Formula & Space group & Case & Theory & Remark & Result \\
\hline
Ni7PtSi8 & P-1 & - & r²SCAN & - & calculated density 6.99 g/cm3; E_hull (compound itself excluded from the hull) 6 meV atom⁻¹; crystal binding energy relative to isolated atoms 5.22 eV atom⁻¹; DOS at E_F 0.27 per eV per atom \\
HgGeSe(1 1 1) & P21/m & - & r2SCAN+rVV10 & perhaps lowered by a distortion & γ_surf 0.38 J m-2 \\
RbInTe2 & I4/mcm & - & r²SCAN & - & volume 37.4 Å³ per atom \\
Sr17ScCu18P18 & P-3m1 & - & r²SCAN & - & B_0 73 GPa \\
Li5ScO4 & P2/m & - & r²SCAN & - & enthalpy of formation -2.46 eV atom⁻¹ \\
Y2Ag3Cd3 & R3m & - & r2SCAN+rVV10 & - & volume 20.9 Å³ per atom \\
BaZnOTe & P63mc & - & r2SCAN+rVV10 & - & magnetization M 0.00 μB/atom \\
Pd5InAs & P4/mmm & - & GGA-PBEsol & - & volume 15.8 Å³ per atom \\
monoclinic GeP & - & - & r2SCAN+D4 & - & magnetization M 0.00 μB/atom \\
BaS3 & P-421m & - & r2SCAN+rVV10 & - & enthalpy of formation -1.32 eV atom⁻¹ \\
Cu2HfSn & P63/mmc & (11-20) surface & RPBE & - & H adsorption energy (RPBE) -0.49 eV; energy of adsorption of OH (GGA-RPBE) -1.54 eV; RPBE ΔΔE_ads (H − OH) 1.05 eV \\
Mo5Cr4(2 1 0) & I4/mmm & no spin & DFT-LDA & - & work function Φ 4.45 eV \\